DFT results

[r2SCAN+rVV10 on rescaled r2SCAN geometries] Ta₅N₆ [P6₃/mcm], Vac_Ta×, most favorable of the nonequivalent Ta sites, with pure Ta as the reference for the removed atom (remark: not checked against measurements; the real crystal is probably full of vacancies, unlike this ideal one): defect formation energy = 0.01 eV